| Formula | Space group | System | Functional | Result |
|---|---|---|---|---|
| Ta2MoWS8 | Pmm2, no. 25 | - | r²SCAN+D3(BJ) | density of states within about 0.4 eV of the Fermi energy 0.414 states/eV per atom; Voigt–Reuss–Hill shear modulus 36.29 GPa; Hill Young's modulus EH 90.20 GPa; excess enthalpy over a mechanical mixture of Pmma TaMoS4 and Pmma TaWS4 -0.052 meV per atom; VRH Poisson's ratio 0.243 |
| Mn3Al4 | I4/mmm, no. 139 | neutral vacant aluminum site (next to 8 Al and 6 Mn), 35-atom cell | PBEsol | density of states within about 0.4 eV of the Fermi energy 0.703 states/eV per atom; electron spin polarization in an energy window around EF -28.30 %; total magnetization of the cell 4.302 μ_B; highest spin moment of any atom 1.144 μ_B |
| WSi2C3 | P3m1, no. 156 | - | TM | density of states within about 0.4 eV of the Fermi energy 0.312 states/eV per atom |
| CaPt2AuO6 | C2/m | - | mBEEF | density of states within about 0.4 eV of the Fermi energy 0.249 states/eV per atom |